| crystal | case | functional | remark | enthalpy minus the summed enthalpies of the isolated reactants, all at 298 K [kJ/mol] |
|---|---|---|---|---|
| initial complex of SnCl2 with AlH(CH3)2 on the gas-phase ligand-exchange pathway to SnHCl + Al(CH3)2Cl | 2S+1 = 1 | ωB97M-V//ωB97X-D3(BJ) | not checked against measurements | -80.7 |
| the product complex of the gas-phase protolysis WH3(O)Cl + H2 → WH4(O) + HCl | singlet | r2SCAN-D4//ωB97X-D3(BJ) | not checked against measurements | 121.5 |
| reactant complex (RC) of the protolysis Nb(OH)2F3(g) + H2O(g) → Nb(OH)3F2(g) + HF(g) | 2S+1 = 1 | PW6B95-D3(BJ)//ωB97X-D3(BJ) | not checked against measurements | -62.2 |
| product-side complex on the gas-phase ligand-exchange pathway from WH3Cl2 + SiH4 to WH4Cl + SiH3Cl | multiplicity = 2 | PBE0-D3(BJ)//ωB97X-D3(BJ) | not checked against measurements; strong spin-orbit coupling is left out | -36.1 |
| intermediate of the gas-phase ligand exchange Rh(acac)(cod) + SiCl4 → Rh(cod)Cl + SiCl3OC(CH3)(CHC(CH3)(O)) | singlet, with both the old and the new bonds; acac: acetylacetonate, cod: 1,5-cyclooctadiene | PW6B95-D3(BJ)//ωB97X-D3(BJ) | not checked against measurements | 17.6 |
| product complex of the gas-phase ligand exchange Ru(acac)2(CO)2 + Al(CH3)3 → Ru(acac)(CH3)(CO)2 + Al(acac)(CH3)2 | singlet; acac: acetylacetonate | ωB97M-V//ωB97X-D3(BJ) | not checked against measurements | -169.2 |
| reactant complex (RC) of the protolysis ScCl3(g) + HBr(g) → ScBrCl2(g) + HCl(g) | 2S+1 = 1 | PBE0-D3(BJ)//ωB97X-D3(BJ) | not checked against measurements | -56.6 |
| reactant complex of the gas-phase abstraction Co(tmeda)Cl2 + NH2 → Co(CH3N(CH3)CH2CHN(CH3)CH3)Cl2 + NH3 | triplet; tmeda: tetramethylethylenediamine | ωB97M-V//ωB97X-D3(BJ) | not checked against measurements; spin-contaminated | -25.5 |